Simulation summary

With r2SCAN, we obtain for interstitial H in LiGdO2 (Pnma) a change of the cell's net moment with one H atom added of 1 μB.